We ran DFT-r2SCAN on the Pb_Au defect (site 2 of 2) in Au₄Tl₂S₃ (Pmmn, No. 59) (sublattice concentration 1/16) and found that its substitution energy is 0.90 eV.
We ran PET-MAD-S 1.6 (machine-learned potential) on Cu₂HfSi₂ (I4/mmm, No. 139) and found that its bulk modulus is 152 GPa.
When the (110) surface plane of Sn₃CdTe₄ (P4/mmm, No. 123) (film thickness 15.5 Å) is calculated with DFT-PBEsol, the work function is 4.31 eV.
When the (001) surface plane of BiMnCuSe₃ (P2₁/m, No. 11) (film thickness 16.5 Å) is calculated with DFT-HSE06 (remark: not the ground state), the largest spin moment on one atom is 4.585 μB.